DFT results

monoclinic hafnium dioxide in P2_1/c, calcium–vacancy complex (CaHf–VO), O site with Hf coordination number 3 and average bond distance 2.08 Å, supercell moment 1 μB for charge +1, 0 μB for charge 0 | HSE (remark: one charge is never the lowest (negative U); the host also self-traps holes; from an extrapolated curve; such barriers missed their lab check, and real ones can be far lower) | classical capture barrier from the configuration-coordinate curves (hole capture at charge 0) 0.07 eV | Marcus capture barrier (hole capture at charge 0) 0.08 eV